DFT results

optB88-vdW//rev-vdW-DF2 run on the reaction Al(N(CH3)2)2Cl* → Al(N(CH3)2)Cl* + N(CH3)2* on Al/Rh-terminated RhAl(110) (remark: this method puts whole depositions too far uphill) finished: reaction energy with each species adsorbed separately = 0.28 eV
optB88-vdW//rev-vdW-DF2 run on reaction Ru(EtCp)* + H* → Ru* + EtCpH* on Ru(0001), EtCpH: 1-ethylcyclopentadiene (remark: this method puts whole depositions too far uphill) finished: reaction energy with each species adsorbed separately = 0.80 eV